{"compound": "YPd6Sb", "space_group": "P4/mmm", "method": "r²SCAN+SOC", "volume [A^3/atom]": 16.7}